According to PET-OMat-S (machine-learned potential), Ga6N3P2As in P3m1 (-1.2% biaxial strain in the (0001) plane) has an energy relative to the unstrained cell of 2.758 meV/atom and a mean in-plane stress, positive in tension of -2.284 GPa.